## AgBSe2 (Cc, #9), at 2 GPa
DFT (r2SCAN) results
longest Ag–X distance (X = first-shell neighbor): 2.739 Å
change in cell volume: -9.163 %